Compound  Space group  Case  Functional  Remark  Result
monoclinic Ti$_5$VPb$_2$O  Cm, No. 8  -  SCAN  -  electronic DOS in a window of about ±0.4 eV centered on the Fermi energy 0.850 states/eV per atom
tetragonal La$_2$Au$_4$GaSi$_3$  P-4m2, No. 115  -  PBEsol  -  electronic DOS in a window of about ±0.4 eV centered on the Fermi energy 0.355 states/eV per atom
monoclinic MgAu$_3$Cu  C2/c, No. 15  -  rev-vdW-DF2  -  electronic DOS in a window of about ±0.4 eV centered on the Fermi energy 0.294 states/eV per atom
tetragonal MgAu$_6$  P4/mmm, No. 123  neutral Au vacancy (V$_\text{Au}$) (8-fold site), 28-atom simulation cell  MS1  -  electronic DOS in a window of about ±0.4 eV centered on the Fermi energy 0.269 states/eV per atom
NbCo  Pmma  -  mBEEF  -  electronic DOS in a window of about ±0.4 eV centered on the Fermi energy 1.008 states/eV per atom
monoclinic CuZrI$_6$  C2, No. 5  -  rVV10  doubtful: the moment doesn't fit the electron count, so bands are partly filled on this k-mesh  electronic DOS in a window of about ±0.4 eV centered on the Fermi energy 0.671 states/eV per atom; near-E$_F$ spin polarization -8.44 %; largest on-site spin moment 0.231 μ_B
trigonal CaY$_3$Pt$_8$  P3m1, No. 156  Ni replacing Pt (Ni$_\text{Pt}$) (site 2 of 4), 1 of 24 replaced  PBEsol  -  electronic DOS in a window of about ±0.4 eV centered on the Fermi energy 0.641 states/eV per atom
MgLa2Au3Ga4  P-4m2  neutral Ga vacancy (site 3 of 3), 30-atom cell  r2SCAN+SOC  -  electronic DOS in a window of about ±0.4 eV centered on the Fermi energy 0.481 states/eV per atom
TiV5Ag8  Amm2  -  r2SCAN  doubtful  electronic DOS in a window of about ±0.4 eV centered on the Fermi energy 0.713 states/eV per atom; near-E$_F$ spin polarization 21.78 %; largest on-site spin moment 2.361 μ_B
D03 Mg$_3$Y  -  neutral Mg vacancy (V$_\text{Mg}$) (next to 8 Mg), 32-atom simulation cell  PBEsol  -  electronic DOS in a window of about ±0.4 eV centered on the Fermi energy 0.534 states/eV per atom
YCu6Ga6  C2/m  Hg substituting for Ga (site 3 of 3), 1 in 12  PBEsol  -  electronic DOS in a window of about ±0.4 eV centered on the Fermi energy 0.266 states/eV per atom
tetragonal SrNiGa$_3$  I4mm, No. 107  -  MS0  -  electronic DOS in a window of about ±0.4 eV centered on the Fermi energy 0.486 states/eV per atom